Calculated properties

Calculations on Ag(VO)2(PO4)2 (P21/c) with r2SCAN+U yield a gap slope with pressure of 13.0 meV/GPa, a calculated gap slope with log volume of -1.05 eV, a calculated least direct gap slope with log volume of -1.01 eV, a log moment slope with log volume of 0.19 and a hydrostatic bulk modulus of 80.9 GPa.
Calculations on Ca2Cu3O5 (Cmmm) with r2SCAN meta-GGA yield a gap slope with pressure of 0.0 meV/GPa, a calculated gap slope with log volume of 0.00 eV, a calculated least direct gap slope with log volume of -0.54 eV, a log moment slope with log volume of 0.18 and a hydrostatic bulk modulus of 112 GPa.
With r2SCAN meta-GGA, we obtain for Li2PbO3 (C2/c) a gap slope with pressure of 33.1 meV/GPa, a calculated gap slope with log volume of -2.87 eV, a calculated least direct gap slope with log volume of -3.42 eV and a hydrostatic bulk modulus of 86.7 GPa.
With r2SCAN meta-GGA, we obtain for Sc2Ti2O7 (C2/m) a gap slope with pressure of 7.9 meV/GPa, a calculated gap slope with log volume of -1.13 eV and a hydrostatic bulk modulus of 143 GPa.
With r2SCAN meta-GGA, we obtain for Ca2B5O9Br (Pnn2) a gap slope with pressure of 114 meV/GPa, a calculated gap slope with log volume of -8.10 eV, a calculated least direct gap slope with log volume of -8.10 eV and a hydrostatic bulk modulus of 70.8 GPa.
Calculations on Sn2IF3 (Cmcm) with r2SCAN meta-GGA yield a gap slope with pressure of -142 meV/GPa, a calculated gap slope with log volume of 2.40 eV, a calculated least direct gap slope with log volume of 2.03 eV and a hydrostatic bulk modulus of 16.9 GPa.
With r2SCAN meta-GGA, we obtain for MgSc2HfS6 (R3) a gap slope with pressure of -18.3 meV/GPa, a calculated gap slope with log volume of 1.54 eV, a calculated least direct gap slope with log volume of 1.15 eV and a hydrostatic bulk modulus of 84.1 GPa.
With r2SCAN meta-GGA, we obtain for YInO3 (R-3c) a gap slope with pressure of 38.1 meV/GPa, a calculated gap slope with log volume of -5.70 eV, a calculated least direct gap slope with log volume of -5.14 eV and a hydrostatic bulk modulus of 149 GPa.
With r2SCAN meta-GGA, we obtain for CaSe2O5 (Pbcn) a gap slope with pressure of 13.5 meV/GPa, a calculated gap slope with log volume of -0.61 eV, a calculated least direct gap slope with log volume of -0.61 eV and a hydrostatic bulk modulus of 45.2 GPa.
Calculations on SrYCuTeS2 (Cmcm) with r2SCAN+rVV10 yield a gap slope with pressure of 15.1 meV/GPa, a calculated gap slope with log volume of -0.67 eV, a calculated least direct gap slope with log volume of -0.70 eV and a hydrostatic bulk modulus of 44.3 GPa.
With r2SCAN meta-GGA, we obtain for AgCu2VSe4 (P-42m) a gap slope with pressure of -0.7 meV/GPa, a calculated gap slope with log volume of 0.02 eV, a calculated least direct gap slope with log volume of -1.60 eV and a hydrostatic bulk modulus of 32.3 GPa.
Calculations on La2NiCoO6 (R-3) with r2SCAN+U yield a gap slope with pressure of 2.8 meV/GPa, a calculated gap slope with log volume of -0.49 eV, a calculated least direct gap slope with log volume of -1.36 eV, a log moment slope with log volume of 0.76 and a hydrostatic bulk modulus of 177 GPa.
Calculations on Y2SnF8 (C2/m) with r2SCAN meta-GGA yield a gap slope with pressure of 7.7 meV/GPa, a calculated gap slope with log volume of -0.71 eV, a calculated least direct gap slope with log volume of -0.21 eV and a hydrostatic bulk modulus of 91.4 GPa.
Calculations on Mg2Pd3O8 (C2/m) with r2SCAN meta-GGA yield a gap slope with pressure of 10.0 meV/GPa, a calculated gap slope with log volume of -1.32 eV, a calculated least direct gap slope with log volume of -1.42 eV and a hydrostatic bulk modulus of 133 GPa.
Calculations on BaSr2O3 (Immm) with r2SCAN meta-GGA yield a gap slope with pressure of -22.0 meV/GPa, a calculated gap slope with log volume of 1.89 eV, a calculated least direct gap slope with log volume of 2.31 eV and a hydrostatic bulk modulus of 85.9 GPa.
Calculations on Ca2InGaS5 (Cmc21) with r2SCAN meta-GGA yield a gap slope with pressure of -6.5 meV/GPa, a calculated gap slope with log volume of 0.33 eV, a calculated least direct gap slope with log volume of -0.07 eV and a hydrostatic bulk modulus of 49.9 GPa.